First-principles data

When the elementary step *SiClOCH(CH3)2 → *SiOCH(CH3)2 + *Cl on the Si/Ti-terminated (131) facet of TiSi2 (C54 structure, a < b < c) is calculated with harmonic transition-state theory on optB88-vdW//rev-vdW-DF2 (remark: the same calculation in rev-vdW-DF2 missed its lab check on barriers; no saddle, and the path may rise further), the log10 of the forward rate constant in s⁻¹ (200 °C) is 12.4, the log10 of the forward rate constant in s⁻¹ (300 °C) is 12.4, the log10 of the forward rate constant in s⁻¹ (400 °C) is 12.5 and the log10 of the backward rate constant in s⁻¹ (300 °C, per site at unit coverages) is 6.6.

When the reaction Si-O + HBr → Si-Br + H-O of one molecule with one Si-O bond in amorphous La2Si2O7 network (at one 1.7 Å bond picked for a low product, with the attacked Si bonded to 4 O, and the leaving O to 2 Si at an angle of 140° to the bond) is calculated with PBE0-D3(BJ) on r2SCAN+rVV10 geometries (remark: a learned potential made the glass), the theoretical gap of the cell at Γ (before the molecule comes) is 6.68 eV.

When an O vacancy with 2 N in place of 2 O beside it near the interface of monoclinic HfO2(001) on amorphous SiO2 (0.2 Å into the monoclinic HfO2 from interface 1) is calculated with r²SCAN (remark: one site in one model; involves a charge at which two N have bonded as N2 or its anion; the defect moves or rebonds away from this site; includes a wider rearrangement of the stack; the same calculation in HSE06 missed its lab check), the transition level above valence band of monoclinic HfO2 (+2/0) is 1.85 eV.

When an anatase TiO2/GeO2 (100) superlattice (2 and 2 cation planes in turn, stress-free, space group Pmna) is calculated with GGA-PBEsol (remark: not checked against measurements), the lowest zone-center optical phonon (48-atom cell, no LO-TO splitting) is 72 cm-1 and the highest zone-center optical phonon (48-atom cell, no LO-TO splitting) is 822 cm-1.